| crystal | symmetry | case | method | remark | result |
|---|---|---|---|---|---|
| MgAg2SiTe4 | I-42m | - | PBEsol | - | formation energy -0.22 eV/atom |
| Y4FeZn3 | P4/mmm | neutral Zn-on-Y antisite (8-fold site), supercell size: 32 atoms | PBEsol | - | density of states N(E) averaged over approximately EF ± 0.4 eV 0.974 states/eV per atom; spin polarization near the Fermi level -29.81 %; largest local magnetic moment (spin contribution) 1.723 μ_B |
| BaAuSn | P6_3/mmc | - | r2SCAN | - | atomic volume 32.2 Å3/atom |
| Bi4Se3SCl4 | Pm | - | r²SCAN+D4 | - | formation energy -0.81 eV/atom |
| ZnIn3AsTe4 | P1 | Ga-on-Zn substitution, on 1 of 4 sublattice sites | PET-OMAD-S (machine-learned potential) | - | substitution energy 0.16 eV |
| Ca5In | P4/mmm | neutral In self-interstitial, supercell size: 24 atoms | r2SCAN | - | largest displacement of a host atom 0.253 Å |
| Pt8In | I4/mmm | - | r2SCAN | - | atomic volume 15.7 Å3/atom |
| Y3Rh2ZnAu2 | Ama2 | - | r2SCAN | - | formation energy -0.82 eV/atom |
| tetragonal zircon bismuth vanadate | I4_1/amd | S-on-O substitution, on 1 of 24 sublattice sites | HSE06 | - | calculated maximum bandgap in the neighbourhood of the Fermi energy 3.591 eV; calculated electronic gap between occupied and empty levels 3.591 eV |
| HfZr2N | Cmc2_1 | neutral N vacancy, supercell size: 32 atoms, reference: pure elements | PBEsol | - | formation enthalpy 4.14 eV |
| LaPdHg | P31m | Zn substituting for Pd (next to 6 Hg and 3 La), 1 in 9 | r²SCAN+rVV10 | - | density of states N(E) averaged over approximately EF ± 0.4 eV 0.640 states/eV per atom |
| Ti3Ni4 | R-3 | Fe-on-Ni substitution (8-fold site), on 1 of 16 sublattice sites | LDA | doubtful: it includes the strain energy of another functional's geometry | substitution energy -0.15 eV |
| Ca2LaNbO6 | C2/m | - | revM11 | - | calculated bandgap energy 10.41 eV |
| CsClF6 | R-3 | (11-20) surface, 15.8 Å film | r2SCAN | - | γ_surf 0.09 J/m2 |
| (010) TiMoAl2 surface | Imm2 | 8.4 Å thin film | r²SCAN+D3(BJ)-ATM | - | density of states N(E) averaged over approximately EF ± 0.2 eV 0.668 states/eV per atom |
| (001) Li2Cu2TiS4 surface | I-42m | 5.6 Å thin film | r²SCAN+rVV10 | - | valence band maximum below the vacuum level 3.84 eV |